Relaxed structures from a DFT study of these cases:
- bulk polar (Pca21) HfO2; stress-free
- bulk rock-salt TiN; stress-free
- a shorted capacitor of polar (Pca21) HfO2 (001) between Ti-ended TiN(111) electrodes; 8 cation planes thick, rock-salt TiN strained to fit the film, abrupt single-domain model

They can include metastable forms, forms that only their symmetry keeps from distorting, and reference structures, such as a clean host or a free molecule. Many lattices were held, and may come from another functional. Learned potentials proposed many of the starting structures, and made any amorphous part.

A periodic stack of film and electrode (48 Hf, 30 N, 96 O and 40 Ti atoms), relaxed in r2SCAN+rVV10 with its third lattice vector free:
214
Lattice="5.2214 0 0 0 15.0354 0 0.6454 -1.3903 29.9644" pbc="T T T"
Hf 0.02 5.112 0.049
Hf 2.614 7.775 0.011
O 3.494 1.088 0.672
O 3.508 11.066 0.7
O 0.886 11.729 0.655
O 0.864 1.754 0.808
O 3.513 6.134 0.758
O 0.907 6.715 0.795
O 4.136 13.723 1.041
O 1.511 14.162 1.032
O 4.132 3.733 1.121
O 1.519 9.133 1.12
O 1.547 4.094 1.2
O 4.145 8.723 1.223
Hf 2.875 0.097 2.398
Hf 0.275 12.765 2.386
Hf 0.282 2.765 2.493
Hf 2.898 5.1 2.474
Hf 0.29 7.762 2.501
Hf 2.914 10.099 2.468
O 2.025 11.797 3.124
O 4.609 1.075 3.16
O 2.019 1.755 3.209
O 4.651 6.077 3.213
O 2.048 6.786 3.217
O 4.64 11.099 3.172
O 3.924 13.754 3.627
O 1.308 14.141 3.625
O 3.936 3.732 3.712
O 1.335 4.134 3.734
O 3.952 8.74 3.737
O 1.342 9.147 3.704
Hf 5.162 0.084 4.932
Hf 2.554 12.784 4.925
Hf 2.548 2.76 4.991
Hf 5.166 5.092 5.007
Hf 2.56 7.774 5.005
Hf 5.163 10.107 4.985
O 0.806 11.812 5.637
O 3.419 1.063 5.66
O 0.795 1.783 5.675
O 3.42 6.079 5.714
O 0.807 6.792 5.702
O 3.405 11.082 5.652
O 4.112 8.737 6.25
O 1.495 9.145 6.241
O 4.112 13.745 6.175
O 1.504 14.158 6.173
O 4.106 3.723 6.25
O 1.498 4.133 6.259
Hf 2.89 0.084 7.459
Hf 0.29 2.764 7.504
Hf 2.899 5.091 7.521
Hf 0.286 7.774 7.514
Hf 2.901 10.105 7.494
Hf 0.282 12.786 7.452
O 2.044 11.819 8.134
O 4.648 1.057 8.154
O 2.041 1.79 8.187
O 4.648 6.073 8.224
O 2.035 6.79 8.22
O 4.661 11.071 8.154
O 3.95 13.746 8.701
O 1.337 14.159 8.697
O 3.957 3.723 8.781
O 1.345 4.134 8.784
O 3.954 8.73 8.764
O 1.347 9.142 8.767
Hf 5.166 0.088 9.966
Hf 2.545 2.775 10.032
Hf 5.165 5.085 10.043
Hf 2.554 7.783 10.035
Hf 5.155 10.097 10.011
Hf 2.553 12.781 9.96
O 3.402 1.052 10.64
O 3.386 11.061 10.65
O 0.778 11.832 10.61
O 0.787 1.794 10.706
O 3.423 6.081 10.756
O 0.811 6.783 10.752
O 4.097 13.753 11.213
O 1.486 14.16 11.202
O 4.108 3.726 11.313
O 1.492 4.14 11.318
O 4.103 8.726 11.281
O 1.489 9.147 11.293
Hf 2.874 0.09 12.45
Hf 0.277 12.776 12.445
Hf 2.911 10.115 12.532
Hf 0.305 2.758 12.566
Hf 2.903 5.108 12.565
Hf 0.293 7.779 12.555
O 4.698 11.042 13.095
O 2.053 11.859 13.075
O 4.628 1.037 13.161
O 2.094 1.824 13.162
O 4.63 6.098 13.348
O 2.039 6.806 13.291
O 3.925 13.735 13.728
O 1.325 14.168 13.715
O 3.991 3.717 13.839
O 3.982 8.715 13.796
O 1.361 9.165 13.824
O 1.382 4.176 13.863
Hf 5.098 -0.016 14.956
Hf 5.11 10.136 15.043
Hf 2.495 12.775 14.972
Hf 2.521 2.791 15.078
Hf 5.117 5.055 15.129
Hf 2.534 7.898 15.097
O 3.303 11.042 15.447
O 0.837 1.704 15.462
O 0.748 11.848 15.616
O 3.64 1.274 15.944
O 1.17 6.528 15.896
O 3.772 6.408 16.087
O 3.869 3.889 16.349
O 3.989 8.862 16.319
O 3.948 13.771 16.284
O 1.362 14.19 16.256
O 1.268 3.953 16.42
O 1.292 9.075 16.376
Hf 5.16 2.42 17.222
Hf 2.416 5.417 17.423
Hf 5.199 7.59 17.479
Hf 5.449 12.817 17.498
Hf 2.742 -0.027 17.594
Hf 2.81 10.013 17.627
O 1.595 1.558 18.02
O 4.124 11.458 18.03
O 1.519 11.475 18.407
O 4.193 1.238 18.564
N 0.653 5.806 18.622
O 3.157 4.191 18.862
Ti 4.169 5.752 19.939
Ti 1.388 1.255 20.003
Ti 1.411 4.373 20.026
Ti 1.551 7.273 19.954
Ti 4.024 11.785 20.001
Ti 1.468 13.284 20.038
Ti 4.067 -0.248 20.091
Ti 4.006 2.792 20.068
Ti 4.013 8.747 20.064
Ti 1.426 10.279 20.095
N 2.278 2.746 21.142
N 4.901 10.278 21.142
N 2.309 -0.231 21.195
N 4.93 1.273 21.195
N 4.909 4.256 21.159
N 2.344 5.777 21.153
O 4.977 7.266 21.218
N 2.295 8.8 21.196
N 2.331 11.759 21.182
N 4.927 13.268 21.19
Ti 0.579 2.766 22.345
Ti 3.188 4.286 22.349
Ti 0.573 -0.264 22.367
Ti 3.169 1.251 22.39
Ti 0.592 5.73 22.392
Ti 3.083 7.278 22.393
Ti 0.606 8.849 22.418
Ti 3.218 10.272 22.377
Ti 0.566 11.787 22.369
Ti 3.171 13.286 22.361
N 4.045 -0.259 23.608
N 1.424 1.249 23.597
N 4.036 2.761 23.596
N 1.44 4.283 23.579
N 4.063 5.788 23.579
N 1.446 7.297 23.597
N 4.051 8.778 23.619
N 1.438 10.278 23.632
N 4.054 11.786 23.618
N 1.441 13.281 23.615
Ti 4.926 1.248 24.837
Ti 2.274 2.771 24.821
Ti 4.91 4.245 24.829
Ti 2.324 5.788 24.843
Ti 4.962 7.292 24.815
Ti 2.316 -0.258 24.863
Ti 2.325 8.785 24.898
Ti 4.921 10.286 24.903
Ti 2.301 11.778 24.868
Ti 4.916 13.294 24.872
N 5.764 -0.25 26.04
N 3.137 1.253 26.05
N 5.769 2.761 26.011
N 3.206 4.272 25.986
N 0.598 5.772 26.005
N 3.186 7.289 26.067
N 0.57 8.79 26.07
N 3.164 10.28 26.087
N 0.603 11.792 26.102
N 3.201 13.262 26.068
Ti 4.045 2.758 27.106
Ti 1.477 4.281 27.068
Ti 4.092 5.784 27.095
Ti 3.995 -0.266 27.201
Ti 1.311 1.251 27.176
Ti 1.381 7.28 27.228
Ti 4.074 8.784 27.23
Ti 1.45 10.278 27.221
Ti 4.084 11.755 27.16
Ti 1.481 13.341 27.164
O 5.002 4.245 28.271
O 2.389 5.682 28.28
O 2.282 -0.122 28.441
O 4.743 1.342 28.45
O 2.143 2.75 28.53
O 4.76 7.203 28.567
Hf 5.85 -1.253 29.917
Hf 3.144 1.285 29.869
Hf 5.819 8.714 29.909
Hf 3.236 11.292 29.913
